* Ag1 Au2 Pd5 (#55), neutral vacancy on the Pd sublattice (site 3 of 3), 32-atom cell: OFR2 density of states within about 0.4 eV of the Fermi energy 1.126 states/eV per atom
* NbW2Mo3Co7 (R3m), neutral Co-on-Nb antisite, 52-atom cell: PBEsol density of states within about 0.4 eV of the Fermi energy 1.201 states/eV per atom, spin polarization P close to the Fermi level -6.17 %, net spin magnetization integrated over the cell 9.219 μB, largest local spin magnetic moment μ_spin 0.992 μB
* C1 Ge2 Si3 (#156), Sn on the Ge site (site 1 of 2), 1 in 8: LDA density of states within about 0.4 eV of the Fermi energy 0.152 states/eV per atom
* As1 B1 In1 P1 (#25), neutral vacancy on the B sublattice, 32-atom cell: PBEsol density of states within about 0.4 eV of the Fermi energy 0.225 states/eV per atom
* gamma-titanium monoaluminide (#123), In on the Ti site, 1 in 16: HSE06 density of states within about 0.4 eV of the Fermi energy 0.550 states/eV per atom
* NiAs-type aluminium arsenide, Si on the As site, 1 in 36: rVV10 density of states within about 0.4 eV of the Fermi energy 0.259 states/eV per atom
* Co1 Fe5 (#123): mBEEF density of states within about 0.4 eV of the Fermi energy 0.655 states/eV per atom, spin polarization P close to the Fermi level -26.81 %, largest local spin magnetic moment μ_spin 2.728 μB
* Fe1 Ga6 Ni1 (#31): SCAN+rVV10 density of states within about 0.4 eV of the Fermi energy 0.319 states/eV per atom
* Ge3 Sc1 (#63), neutral vacancy on the Ge sublattice (site 3 of 3), 32-atom cell: PBEsol density of states within about 0.4 eV of the Fermi energy 0.388 states/eV per atom
* CaNb2Ru3 (P4/mmm), Zr substituting for Nb, 1 in 8: PBEsol density of states within about 0.4 eV of the Fermi energy 0.511 states/eV per atom
* Sc3O (P6322): mBEEF density of states within about 0.4 eV of the Fermi energy 1.151 states/eV per atom
* C1 Ge1 Si1 (#8), neutral vacancy on the C sublattice (site 1 of 2), 36-atom cell: r2SCAN+SOC density of states within about 0.4 eV of the Fermi energy 0.119 states/eV per atom
* Mo3 N6 Nb1 Ti2 (#146), B on the N site (site 1 of 2), 1 in 24: r2SCAN+SOC density of states within about 0.4 eV of the Fermi energy 0.329 states/eV per atom
* Ca2SnBiO6 (R3), neutral Ca vacancy (site 1 of 2), 30-atom cell: PBEsol density of states within about 0.4 eV of the Fermi energy 0.121 states/eV per atom
* Ir1 Ru1 Sc1 Ta1 (#216): LDA density of states within about 0.4 eV of the Fermi energy 0.847 states/eV per atom
* Au1 Nb1 S3 (#63): TPSS density of states within about 0.4 eV of the Fermi energy 0.083 states/eV per atom
* Mo1 Ta2 (#164), Zr on the Ta site (next to 6 Mo and 2 Ta), 1 in 24: SCAN+rVV10 density of states within about 0.4 eV of the Fermi energy 0.983 states/eV per atom
* Bi1 Hf1 Mg1 (#139): HSE06 density of states within about 0.4 eV of the Fermi energy 0.362 states/eV per atom
* Si1 Ti2 (#140), Zn on the Si site, 1 in 8: BEEF-vdW density of states within about 0.4 eV of the Fermi energy 0.836 states/eV per atom
* Al7 Ca1 Sr2 (#115): TPSS density of states within about 0.4 eV of the Fermi energy 0.428 states/eV per atom
* C1 V3 (#59): r2SCAN density of states within about 0.4 eV of the Fermi energy 0.585 states/eV per atom
* LaVN2 (P31): mBEEF density of states within about 0.4 eV of the Fermi energy 0.606 states/eV per atom
* majindeite (Mg₂Mo₃O₈), Ag on the Mg site (6-fold site), 1 in 4: PBEsol (remark: doubtful: a label or description may not fit the structure that was computed) density of states within about 0.4 eV of the Fermi energy 0.281 states/eV per atom
* Al5 Co2 (#194): OFR2 density of states within about 0.4 eV of the Fermi energy 0.279 states/eV per atom